Simulation summary

Si on C's site near the interface of SiO2 on 4H-SiC(11-20), 2.0 Å into the 4H-SiC from interface 2, at a site bonded to 4 Si by r2SCAN (remark: one site in one model; one charge is only metastable; the same calculation in HSE06 missed its lab check) => thermodynamic transition level ε(0/-1) relative to the 4H-SiC valence band maximum 2.77 eV